Task: estimate the PBEsol result for KNa2VSe4 [I-42m].
Answer: V/N 28.7 Å³ per atom

Task: estimate the PBEsol result for Hg2Pb4SeTe5 [P3m1].
Answer: V/N 40.1 Å³ per atom